Compound	System	Functional	Remark	Result
elementary step CH2CC* + O* → CHCC* + OH* on Mo(111)	-	rev-vdW-DF2	not checked against measurements	reaction energy relative to isolated adsorbed species, without coadsorbate interactions 0.61 eV
amorphous TiO2 surface bearing 4.1 OH groups per nm²	reaction O-H* + MoOCl4 → O-MoOCl3* + HCl, 1.46 nm² supercell	optB88-vdW//r2SCAN+rVV10	not checked against measurements; one patch of a glass that a learned potential made	reaction energy before product desorption, relative to the separated reactants -1.23 eV; reaction energy from the separated reactants to the separated products -0.79 eV; gaseous product desorption energy 0.43 eV